Computed values

Task: estimate the r2SCAN meta-GGA result for tetragonal LaMnCoSi$_{2}$ (101) in I$\bar{4}$m2 (Si-terminated, with Co beneath and, on the other side, Si-terminated, with Mn beneath).
Answer: γ$_{avg}$ 1.62 J/m^2 and directionally averaged mean tensile surface stress f 0.8 N/m

Q: What does r2SCAN meta-GGA give for monoclinic YAsP$_{4}$ (010) in P2$_{1}$/m (P-terminated, with P and P beneath and, on the other side, YAs-terminated, with P beneath)?
A: The γ$_{avg}$ is 0.91 J/m^2, the E$_{SS}$ − E$_{V}$ (filled surface states) is 0.33 eV and the directionally averaged mean tensile surface stress f is 1.0 N/m.

Task: estimate the r2SCAN meta-GGA result for hexagonal ThPtIn (0001) in P$\bar{6}$2m (Th$_{3}$Pt-terminated, with Pt$_{2}$In$_{3}$ beneath and, on the other side, Pt$_{2}$In$_{3}$-terminated, with Th$_{3}$Pt beneath).
Answer: γ$_{avg}$ 1.59 J/m^2 and directionally averaged mean tensile surface stress f 1.7 N/m

Q: What does r2SCAN meta-GGA give for orthorhombic Sc$_{3}$FeC$_{4}$ (101) in Immm (Sc-terminated, with Sc and 2 C beneath and, on the other side, Sc-terminated, with 2 C beneath)?
A: The γ$_{avg}$ is 2.21 J/m^2 and the directionally averaged mean tensile surface stress f is 1.2 N/m.

Q: What does r2SCAN meta-GGA give for orthorhombic AgPdRhO$_{4}$ (001) in Imma (terminated by 2 O, with 2 Rh beneath and, on the other side, Ag-terminated, with 2 O beneath)?
A: The γ$_{avg}$ is 1.23 J/m^2 and the directionally averaged mean tensile surface stress f is 0.0 N/m.

Q: What does r2SCAN meta-GGA give for orthorhombic Cu$_{3}$AsSe$_{2}$S$_{2}$ (001) in Fmm2 (terminated by half a layer of Se, with As beneath and, on the other side, terminated by half a layer of Se, with 2 Cu beneath)?
A: The γ$_{avg}$ is 0.49 J/m^2 and the directionally averaged mean tensile surface stress f is 0.6 N/m.

Task: estimate the r2SCAN meta-GGA result for rhombohedral Co$_{3}$Ga$_{4}$ (01$\bar{1}$2) in R$\bar{3}$m (Co-terminated, with 2 Ga beneath and, on the other side, terminated by 2 Ga, with 2 Co beneath).
Answer: γ$_{avg}$ 1.61 J/m^2 and directionally averaged mean tensile surface stress f 1.4 N/m

Q: What does r2SCAN+U give for cubic Tl$_{4}$SrMn$_{3}$F$_{12}$ (310) in Im$\bar{3}$m (terminated by F (out of 3 F), with F beneath and, on the other side, terminated by 2 F (out of 3 F), with Tl$_{2}$Mn$_{2}$F$_{2}$ beneath)?
A: The γ$_{avg}$ is 0.41 J/m^2 and the directionally averaged mean tensile surface stress f is 0.2 N/m.

Q: What does r2SCAN meta-GGA give for tetragonal Y$_{3}$C$_{4}$ (001) in P4/mnc (terminated by 4 Y, with C beneath and, on the other side, C-terminated, with Y$_{5}$C$_{4}$ beneath)?
A: The γ$_{avg}$ is 1.48 J/m^2 and the directionally averaged mean tensile surface stress f is 2.7 N/m.

Task: estimate the r2SCAN meta-GGA result for NdNi2Sn2 (001) in P4/nmm (outermost layer Nd, subsurface Sn and, on the other side, outermost layer Ni, subsurface 2 Sn).
Answer: γ$_{avg}$ 1.29 J/m^2 and directionally averaged mean tensile surface stress f -0.2 N/m

Q: What does r2SCAN meta-GGA give for hexagonal Au$_{2}$InGa$_{2}$ (10$\bar{1}$1) in P6$_{3}$/mmc (InGa-terminated, with Au beneath and, on the other side, Au-terminated, with Ga beneath)?
A: The γ$_{avg}$ is 0.86 J/m^2 and the directionally averaged mean tensile surface stress f is 0.2 N/m.

Q: What does r2SCAN+U give for monoclinic Sr$_{2}$NbMoO$_{6}$ (100) in C2/m (Sr$_{2}$O$_{2}$-terminated, with 2 O beneath and, on the other side, terminated by 2 O, with NbMo beneath)?
A: The γ$_{avg}$ is 1.31 J/m^2 and the directionally averaged mean tensile surface stress f is 1.5 N/m.

Task: estimate the r2SCAN meta-GGA result for tetragonal Hf$_{2}$Pt$_{3}$ (101) in I4/mmm (Pt-terminated, with Pt and Hf beneath and, on the other side, Pt-terminated, with Hf beneath).
Answer: γ$_{avg}$ 2.32 J/m^2 and directionally averaged mean tensile surface stress f 1.2 N/m

Task: estimate the r2SCAN meta-GGA result for the (10-11) surface of LaPd2Ga3 in P6/mmm (ending in half a plane of Pd over Ga and, on the other side, ending in half a plane of Pd over LaGa2).
Answer: γ$_{avg}$ 1.32 J/m^2 and directionally averaged mean tensile surface stress f 1.1 N/m

Task: estimate the r2SCAN meta-GGA result for the (10-11) surface of Ni2FePdO6 in R3 (ending in Ni over O and, on the other side, ending in O over Fe, O and O).
Answer: γ$_{avg}$ 1.42 J/m^2 and directionally averaged mean tensile surface stress f -0.5 N/m

Q: What does r2SCAN meta-GGA give for the (001) surface of PrCoSb2 in P4/nmm (ending in 2 Sb over Pr and, on the other side, ending in Pr over Sb)?
A: The γ$_{avg}$ is 0.86 J/m^2 and the directionally averaged mean tensile surface stress f is 0.2 N/m.

Q: What does r2SCAN meta-GGA give for orthorhombic Mn$_{3}$Ni$_{2}$RhP$_{3}$ (011) in Amm2 (Mn-terminated, with P and Rh beneath and, on the other side, Mn-terminated, with P and Ni beneath)?
A: The γ$_{avg}$ is 1.51 J/m^2 and the directionally averaged mean tensile surface stress f is 2.5 N/m.

Task: estimate the r2SCAN meta-GGA result for hexagonal SrLaPd$_{4}$In$_{2}$ (10$\bar{1}$1) in P$\bar{6}$m2 (Sr-terminated, with Pd beneath and, on the other side, In-terminated, with La beneath).
Answer: γ$_{avg}$ 1.07 J/m^2 and directionally averaged mean tensile surface stress f 1.0 N/m

Q: What does r2SCAN+U give for tetragonal Ti$_{2}$VO$_{6}$ (101) in P4$_{2}$/mnm (O-terminated, with V beneath and, on the other side, O-terminated, with Ti, O, O and Ti beneath)?
A: The γ$_{avg}$ is 1.12 J/m^2, the E$_{SS}$ − E$_{V}$ (filled surface states) is 0.31 eV and the directionally averaged mean tensile surface stress f is -1.7 N/m.

Task: estimate the r2SCAN+rVV10 result for orthorhombic Hg$_{3}$Te$_{2}$Se (011) in Imm2 (Hg-terminated, with Te beneath and, on the other side, Te-terminated, with Hg beneath).
Answer: γ$_{avg}$ 0.48 J/m^2 and directionally averaged mean tensile surface stress f -0.1 N/m

Q: What does r2SCAN meta-GGA give for cubic ThRu$_{4}$P$_{12}$ (110) in Im$\bar{3}$ (terminated by half a layer of P, with P beneath and, on the other side, terminated by half a layer of P, with Ru$_{2}$P$_{2}$ beneath)?
A: The γ$_{avg}$ is 1.77 J/m^2 and the directionally averaged mean tensile surface stress f is 0.2 N/m.

Q: What does r2SCAN meta-GGA give for tetragonal MoCo$_{3}$Al$_{2}$ (001) in P4/mmm (Al-terminated, with Co beneath and, on the other side, Co-terminated, with Mo beneath)?
A: The γ$_{avg}$ is 2.66 J/m^2 and the directionally averaged mean tensile surface stress f is 1.0 N/m.

Task: estimate the r2SCAN meta-GGA result for CsCl-type ScCu (111) (Sc-terminated, with Cu beneath and, on the other side, Cu-terminated, with Sc beneath).
Answer: γ$_{avg}$ 1.57 J/m^2 and directionally averaged mean tensile surface stress f 1.3 N/m

Q: What does r2SCAN meta-GGA give for monoclinic CdZn$_{2}$S$_{3}$ (33$\bar{1}$) in Cc (CdZn$_{2}$S$_{3}$-terminated, with CdZn$_{2}$S$_{3}$ beneath)?
A: The γ$_{avg}$ is 0.51 J/m^2 and the directionally averaged mean tensile surface stress f is 0.2 N/m.